Computed values

With r2SCAN meta-GGA, we obtain for a ZrCoBC(100) slab (space group P4/nmm) (film thickness 5.0 Å) a density of states within about 0.2 eV of the Fermi level of 0.629 states/eV per atom. With r2SCAN meta-GGA, we obtain for a (110) thin film of IrCu (~8 Å thick ({110} of the parent tetragonal lattice)) a density of states within about 0.2 eV of the Fermi level of 1.035 states/eV per atom. Calculations on a sheet of Hf2TiSe4Te2 (space group Cm) (1 layer) with MS-B86bl (remark: doubtful: it includes the strain energy of another functional's geometry) yield a formation energy of -1.1 eV/atom. With PET-OMat-S (machine-learned potential), we obtain for the (110) surface of KBaHgSb (space group F-43m) (8.7 Å film) a surface energy of 0.3 J/m2. With MS0, we obtain for Br replacing Te (Br_Te) in hexagonal PdTe (1 out of 24) (remark: doubtful) a density of states within about 0.4 eV of the Fermi level of 0.436 states/eV per atom. Calculations on a ZrIrCu(100) slab (space group Cmcm) (film thickness 6.3 Å) with HSE06 hybrid DFT (remark: doubtful: it includes the strain energy of another functional's geometry) yield a surface energy of 2.0 J/m2. With rVV10, we obtain for AuBe5-type HfNi5 (remark: doubtful: it includes the strain energy of another functional's geometry) a formation energy of -0.3 eV/atom. Calculations on a neutral C interstitial in V5P3 (space group P63/mcm) (32-atom cell, P-rich) with DFT (PBEsol) yield a formation energy of -1.4 eV.